Simulation summary

crystal & case & theory & remark & mean cation Bader charge in cation plane 1 [e] & mean cation Bader charge in cation plane 2 [e] & mean cation Bader charge in cation plane 3 [e] & mean cation Bader charge in cation plane 4 [e] & mean cation Bader charge in cation plane 5 [e] & mean cation Bader charge in cation plane 6 [e] \\
\hline
short-circuited TiB2(0001)/Al0.75Sc0.25N(0001)/TiB2(0001) capacitor with a wurtzite film and Ti-terminated electrodes & 8 cation planes thick, ordered alloy with zigzag chains of the rarer cation, AlB2-type TiB2 strained to fit the film, abrupt single-domain model, planes counted from the interface that the polarization points away from & r²SCAN+rVV10 & not checked against measurements; the electrode is strained by up to 6.8% & 2.24 & 2.26 & 2.26 & 2.26 & 2.26 & 2.26 \\
ferroelectric Pca2_1 ZrO2(001) film sandwiched between N-terminated MoN(0001) electrodes under short-circuit conditions & 8 cation planes thick, NiAs-type MoN strained to fit the film, abrupt single-domain model, polarization counted from cubic fluorite, planes counted from the interface that the polarization points away from & r²SCAN+rVV10 & not checked against measurements; the electrode is strained by up to 7.6%; an electrode reconstructed & 2.65 & 2.67 & 2.67 & 2.68 & 2.68 & 2.68 \\
capacitor stack at 0 V (film: wurtzite AlN (0001), both electrodes: Ru (0001)) & 10 cation planes thick, hcp Ru strained to fit the film, abrupt single-domain model, planes counted from the interface that the polarization points away from & r²SCAN+rVV10 & not checked against measurements & 2.39 & 2.40 & 2.40 & 2.40 & 2.40 & 2.40 \\
a shorted capacitor of wurtzite Al0.67Sc0.33N (0001) between Pt(111) electrodes & 8 cation planes thick, ordered alloy with zigzag chains of the rarer cation, fcc Pt strained to fit the film, single domain, with 1 N added for each outermost cation at its top interface, polarized away from the top interface, planes counted from the interface that the polarization points away from & r²SCAN+rVV10 & not checked against measurements; an interface reacted & 2.21 & 2.24 & 2.23 & 2.23 & 2.23 & 2.23 \\
short-circuited Mo(110)/Pca2_1-Hf0.5Zr0.5O2(001)/Mo(110) heterostructure & 8 cation planes thick, ordered alloy, bcc Mo strained to fit the film, abrupt single-domain model, polarization counted from cubic fluorite, with Al in place of all the outermost cations and 1/2 O removed for each outermost cation at its top interface, polarized toward the top interface, planes counted from the interface that the polarization points away from & r²SCAN+rVV10 & not checked against measurements & 2.44 & 2.67 & 2.67 & 2.67 & 2.67 & 2.67 \\
tetragonal KNbO3(001) film (space group P4mm) between two short-circuited MoO2-terminated SrMoO3(001) electrodes & 17 cation planes thick, ending in KO, cubic perovskite SrMoO3 strained to fit the film, abrupt single-domain model, planes counted from the interface that the polarization points away from & r²SCAN+rVV10 & not checked against measurements & 0.84 & 2.84 & 0.83 & 2.85 & 0.83 & 2.86 \\
short-circuited capacitor of tetragonal P4mm BaTiO3(001) with Rh-terminated RhAl(001) electrodes & 17 cation planes thick, ending in TiO2, CsCl-type RhAl strained to fit the film, abrupt single-domain model, planes counted from the interface that the polarization points away from & r²SCAN+rVV10 & not checked against measurements; the electrode is strained by up to 5.7% & 2.17 & 1.57 & 2.29 & 1.56 & 2.29 & 1.56 \\
a shorted capacitor of polar (Pca21) Hf0.5Zr0.5O2 (001) between RuAl(110) electrodes & 8 cation planes thick, ordered alloy, CsCl-type RuAl strained to fit the film, abrupt single-domain model, polarization counted from cubic fluorite, planes counted from the interface that the polarization points away from & r²SCAN+rVV10 & not checked against measurements & 2.49 & 2.67 & 2.67 & 2.67 & 2.67 & 2.67 \\
short-circuited ZrB2(0001)/GaN(0001)/ZrB2(0001) capacitor with a wurtzite film and Zr-terminated electrodes & 8 cation planes thick, AlB2-type ZrB2 strained to fit the film, abrupt single-domain model, planes counted from the interface that the polarization points away from & r²SCAN+rVV10 & not checked against measurements & 1.53 & 1.61 & 1.61 & 1.62 & 1.62 & 1.62 \\
a shorted capacitor of polar (Pca21) Hf0.5Zr0.5O2 (001) between W(110) electrodes & 8 cation planes thick, ordered alloy, at -2% biaxial strain, bcc W strained to fit the film, abrupt single-domain model, polarization counted from cubic fluorite, planes counted from the interface that the polarization points away from & r²SCAN+rVV10 & not checked against measurements & 2.46 & 2.66 & 2.66 & 2.66 & 2.66 & 2.66 \\
a shorted capacitor of polar (Pca21) Hf0.5Zr0.5O2 (111) between Ru(0001) electrodes & 6 cation planes thick, ordered alloy, hcp Ru strained to fit the film, abrupt single-domain model, polarization counted from cubic fluorite, with Si in place of all the outermost cations at its top interface, polarized away from the top interface, planes counted from the interface that the polarization points away from & r²SCAN+rVV10 & not checked against measurements; the film became distorted at an interface & 2.99 & 2.67 & 2.67 & 2.67 & 2.67 & 2.52 \\
ferroelectric Pca2_1 HfO2(111) film sandwiched between W-terminated WN(0001) electrodes under short-circuit conditions & 6 cation planes thick, NiAs-type WN strained to fit the film, abrupt single-domain model, polarization counted from cubic fluorite, planes counted from the interface that the polarization points away from & r²SCAN+rVV10 & not checked against measurements; the electrode is strained by up to 5.0% & 2.52 & 2.65 & 2.66 & 2.66 & 2.66 & 2.41 \\
a shorted capacitor of wurtzite Zn0.67Mg0.33O (0001) between Nb-ended NbN(111) electrodes & 8 cation planes thick, ordered alloy with zigzag chains of the rarer cation, rock-salt NbN strained to fit the film, single domain, planes counted from the interface that the polarization points away from & r²SCAN+rVV10 & not checked against measurements; an interface reacted & 0.99 & 1.40 & 1.41 & 1.41 & 1.41 & 1.41 \\
metal-ferroelectric-metal stack of (111)-oriented Pca2_1 ZrO2 and Si-terminated NiSi2(111) at zero bias & 6 cation planes thick, fluorite-type NiSi2 strained to fit the film, abrupt single-domain model, polarization counted from cubic fluorite, planes counted from the interface that the polarization points away from & r²SCAN+rVV10 & not checked against measurements; the electrode is strained by up to 5.6% & 2.60 & 2.68 & 2.68 & 2.68 & 2.68 & 2.51 \\
metal-ferroelectric-metal stack of (001)-oriented Pca2_1 Hf0.5Zr0.5O2 and Si-terminated CoSi2(001) at zero bias & 6 cation planes thick, ordered alloy, fluorite-type CoSi2 strained to fit the film, abrupt single-domain model, polarization counted from cubic fluorite, planes counted from the interface that the polarization points away from & r²SCAN+rVV10 & not checked against measurements; the electrode is strained by up to 5.1% & 2.59 & 2.67 & 2.67 & 2.67 & 2.66 & 2.30 \\
a shorted capacitor of polar (Pca21) Hf0.5Zr0.5O2 (001) between NiO2-ended LaNiO3(001) electrodes & 8 cation planes thick, ordered alloy, cubic perovskite LaNiO3 strained to fit the film, abrupt single-domain model, polarization counted from cubic fluorite, planes counted from the interface that the polarization points away from & r²SCAN+rVV10 & not checked against measurements; the electrode is strained by up to 6.2%; an electrode reconstructed & 2.66 & 2.68 & 2.67 & 2.67 & 2.67 & 2.67 \\